Simulation summary

Task: estimate the ωB97M-V with measured sublimation enthalpies result for the reaction 1/3 Al(C2H5)3(g) + IrCl(CO)3(g) → Ir(s) + 1/3 AlCl3(g) + 1/2 C2H4(g) + 1/2 C2H6(g) + 3 CO(g) (remark: this method missed its lab check).
Answer: heat of reaction at 298 K (ΔH) 0.09 eV